[r²SCAN] La₂AuSb₄ (P4̄m2), neutral Sb-on-Au antisite defect, 28 atoms/cell: mean outward shift of the defect site's first shell of neighbours = 0.155 Å, largest shift of a host atom = 0.255 Å
[r²SCAN] Mg₅Y₆Bi (Immm), neutral vacancy on the Mg sublattice (site 2 of 3), 24 atoms/cell: mean outward shift of the defect site's first shell of neighbours = -0.118 Å, largest shift of a host atom = 0.148 Å
[HSE] Mg3Ga2GeO8 (Cm), neutral Mg-on-Ga antisite (site 2 of 2), 28-atom cell: mean outward shift of the defect site's first shell of neighbours = 0.089 Å, largest shift of a host atom = 0.486 Å
[r²SCAN] Sr₂HgPBi (P2₁/m), neutral vacancy on the Sr sublattice (3-fold site), 30 atoms/cell: mean outward shift of the defect site's first shell of neighbours = 0.138 Å, largest shift of a host atom = 0.238 Å
[r²SCAN] NaRhS2 (R-3m), neutral S vacancy, 28-atom cell: mean outward shift of the defect site's first shell of neighbours = -0.036 Å, largest shift of a host atom = 0.060 Å
[GGA-PBEsol] Sn₃Sb₄ (P4̄3m), neutral vacancy on the Sn sublattice, 28 atoms/cell: mean outward shift of the defect site's first shell of neighbours = -0.572 Å, largest shift of a host atom = 0.638 Å
[r²SCAN] Ba₂Lu₂O₅ (Ima2), neutral vacancy on the Ba sublattice, 36 atoms/cell: mean outward shift of the defect site's first shell of neighbours = 0.175 Å, largest shift of a host atom = 0.360 Å
[r2SCAN+D3(BJ)] ordered SnS₁.₂Se₀.₈ (P3m1), neutral vacancy on the Sn sublattice (site 2 of 5), 45 atoms/cell: mean outward shift of the defect site's first shell of neighbours = -0.241 Å, largest shift of a host atom = 1.974 Å
[r²SCAN] SnGe₁₃ (R3m), neutral vacancy on the Ge sublattice (site 12 of 13), 42 atoms/cell: mean outward shift of the defect site's first shell of neighbours = -0.311 Å, largest shift of a host atom = 0.354 Å
[r²SCAN] FeCo₄Pt₅ (Pmmm), neutral vacancy on the Pt sublattice (site 2 of 3), 40 atoms/cell: mean outward shift of the defect site's first shell of neighbours = -0.060 Å, largest shift of a host atom = 0.084 Å
[r²SCAN] Ga4P3Sb (R3m), neutral P vacancy (site 2 of 3), 32-atom cell: mean outward shift of the defect site's first shell of neighbours = -0.233 Å, largest shift of a host atom = 0.680 Å
[r²SCAN] Ba₃Ta₂TiO₉ (P3̄m1), neutral Ti-on-Ta antisite defect, 45 atoms/cell: mean outward shift of the defect site's first shell of neighbours = 0.022 Å, largest shift of a host atom = 0.047 Å
[r²SCAN] InGaAs2 (C222), neutral As vacancy (site 2 of 2), 24-atom cell: mean outward shift of the defect site's first shell of neighbours = -0.094 Å, largest shift of a host atom = 0.524 Å
[r²SCAN] SrLaPSe (R3m), neutral Sr-on-La antisite defect, 28 atoms/cell: mean outward shift of the defect site's first shell of neighbours = 0.073 Å, largest shift of a host atom = 0.090 Å
[r²SCAN] Hf₃Te (P1), neutral vacancy on the Te sublattice, 32 atoms/cell: mean outward shift of the defect site's first shell of neighbours = -0.148 Å, largest shift of a host atom = 0.565 Å
[r²SCAN] Zr₃Ru₄Ga (P4/mmm), neutral vacancy on the Ga sublattice, 32 atoms/cell (remark: doubtful: the result may have an error that comes from the set-up or the analysis): mean outward shift of the defect site's first shell of neighbours = -0.010 Å
[r²SCAN] CaPt₃P (Pm), neutral Pt-on-Ca antisite defect, 30 atoms/cell: mean outward shift of the defect site's first shell of neighbours = -0.057 Å, largest shift of a host atom = 0.373 Å
[r²SCAN] MgHf₁₂In₃ (P4/mmm), neutral In-on-Hf antisite defect (site 2 of 5), 32 atoms/cell: mean outward shift of the defect site's first shell of neighbours = -0.009 Å, largest shift of a host atom = 0.045 Å
[r²SCAN] NbRu3Al2 (P4/mmm), neutral Nb vacancy, 24-atom cell: mean outward shift of the defect site's first shell of neighbours = -0.021 Å, largest shift of a host atom = 0.073 Å
[rVV10] As2SSe2 (P-1), neutral S-on-As antisite (next to 3 Se), 50-atom cell: mean outward shift of the defect site's first shell of neighbours = -0.150 Å, largest shift of a host atom = 2.146 Å
[r²SCAN] LaIr₂GeSi (I4mm), neutral vacancy on the Ge sublattice, 25 atoms/cell: mean outward shift of the defect site's first shell of neighbours = 0.030 Å, largest shift of a host atom = 0.098 Å
[GGA-PBEsol] Ba2Pd6GeAs (R-3m), neutral As-on-Pd antisite, 30-atom cell: mean outward shift of the defect site's first shell of neighbours = 0.034 Å, largest shift of a host atom = 0.230 Å
[r²SCAN] NaLa₂TaO₆ (R3), neutral vacancy on the La sublattice (site 2 of 2), 30 atoms/cell: mean outward shift of the defect site's first shell of neighbours = 0.387 Å, largest shift of a host atom = 0.777 Å
[r²SCAN] ordered Sr₀.₅Ca₀.₅TiO₃ (I4̄2m), neutral Sr-on-Ca antisite defect, 40 atoms/cell: mean outward shift of the defect site's first shell of neighbours = 0.066 Å, largest shift of a host atom = 0.102 Å